Computed values

At the optPBE-vdW level, Ni3PdMn2 (P2/m) shows a net spin moment of 1.47 μB/atom.
According to mBEEF, carbon replacing nitrogen (C(N)) (next to 6 Ta) in MoTa2N3 (P-6m2) (site fraction 1/12) has a density of states within about 0.4 eV of the Fermi energy of 0.269 states/eV per atom.
According to MACE-MPA-0 (machine-learned potential), bismuth replacing tin (Bi(Sn)) in Sn2GeTe4 (P-1) (site fraction 1/10) has a substitution energy E_sub of -0.03 eV.
At the HSE06 level, a (0 0 1) slab of MgBaO2 (Pnma) (6.0 Å thick layer) shows a theoretical minimum direct band gap of 4.155 eV.
At the MACE-MPA-0 (machine-learned potential) level, CuInAl (Ima2) shows a mean atomic volume of 17.5 Å³/atom.
According to r2SCAN, AgLaS2O8 (P-3m1) (remark: doubtful) has a directional harmonic mean hole mass ⟨1/mh*⟩⁻¹ of 4.561 m_0.
According to r2SCAN, ZnBeSi2As4 (C2) has a conduction-band effective mass of 0.35 m_0.
According to r2SCAN, GaAl3In6P10 (Pm) has a directional harmonic mean hole mass ⟨1/mh*⟩⁻¹ of 0.258 m_0 and a mixing enthalpy with respect to R3m In3Al2P5 and R3m In3Ga2P5 of 0.282 meV per atom.
At the HSE06 level, HCdOF (Pmn21) shows a theoretical energy gap of 3.75 eV.
According to r2SCAN, a (0 0 1) slab of AgNi4S8 (F-43m) (14.4 Å thick layer) has a specific surface energy of 0.32 J/m2.
According to HSE06, germanium replacing arsenic (Ge(As)) (site 1 of 2) in AgBa8As5 (I-4) (doped with 20% germanium) (remark: doubtful: differences from other cells or methods may come from unequal k-meshes, smearings or other settings) has a largest local spin magnetic moment μ_spin of 0.291 μB.
At the r²SCAN+D3(BJ)-ATM level, a (1 0 0) slab of Pt4Sr2Si3 (I-4m2) (8.3 Å thick layer) shows a work function φ of 3.83 eV.